DFT results

1. elementary step WOI* + * → WO* + I* on W(110): rev-vdW-DF2 transition-state W–I bond length for the bond being broken 3.38 angstrom, modulus of the imaginary harmonic frequency of the transition structure on a rigid slab 36 1/cm, q_ads(TS), net Bader charge -0.89 e, ZPE correction to the forward barrier -0.01 eV